DFT results

amorphous Al₂O₃ surface at a coverage of 7.2 F atoms per nm², surface Al atom (bonded to F and 4 O, and to Cl of the adsorbate; 1.8 Å below the adsorbate-free surface's top heavy atom) beside intact adsorbed SiH2Cl2, adsorbate coverage of 0.90 per nm²
functional: HSE06 ΔSCF on r2SCAN+rVV10 geometries
remark: its lab check passed, but had no case like this; one small patch, and a learned potential made the glass; the surface is metastable, as it has a lower form; its calibration, in a metal, may not carry over
core-level Al 2p3/2 binding energy (from the vacuum level of the adsorbate-free surface, calibrated to one measured line): 81.91 eV